Computed values

Q: What does the RPA on a reaction (on r2SCAN's orbitals) give for TaSb$_2$ [C2/m, no. 12] (reaction: release_Sb)?
A: The ΔE$_{rxn}$ (RPA) for Sb(s) release is 0.28 eV per Sb atom.